Calculated properties

LiLaMg<sub>2</sub>Ge<sub>2</sub> in No. 164 by r2SCAN meta-GGA → average Bader volume of Li 3.9 Å3, average Bader volume of La 24.2 Å3, average Bader volume of Mg 7.3 Å3, average Bader volume of Ge 43.2 Å3
V2FeRh in Pmma by r2SCAN meta-GGA → average Bader volume of V 10.3 Å3, average Bader volume of Fe 14.4 Å3, average Bader volume of Rh 18.0 Å3
V<sub>9</sub>Ir in No. 12 by r2SCAN meta-GGA → average Bader volume of V 12.2 Å3, average Bader volume of Ir 22.5 Å3
Sc<sub>2</sub>IrGe<sub>2</sub> in No. 12 by r2SCAN meta-GGA → average Bader volume of Sc 11.4 Å3, average Bader volume of Ir 24.7 Å3, average Bader volume of Ge 21.5 Å3
BaPd2Ge2 in P4/nmm by r2SCAN meta-GGA → average Bader volume of Ba 24.5 Å3, average Bader volume of Pd 21.4 Å3, average Bader volume of Ge 19.3 Å3
Ni<sub>6</sub>CuZn<sub>5</sub> in No. 71 by r2SCAN meta-GGA → average Bader volume of Ni 11.8 Å3, average Bader volume of Cu 11.2 Å3, average Bader volume of Zn 11.0 Å3
Cs<sub>3</sub>Nd<sub>2</sub>ErS<sub>6</sub> in No. 12 by r2SCAN+rVV10 → average Bader volume of Cs 35.8 Å3, average Bader volume of Nd 19.3 Å3, average Bader volume of Er 15.2 Å3, average Bader volume of S 32.9 Å3
Ca<sub>3</sub>InN<sub>3</sub> in No. 63 by r2SCAN meta-GGA → average Bader volume of Ca 13.2 Å3, average Bader volume of In 24.6 Å3, average Bader volume of N 18.4 Å3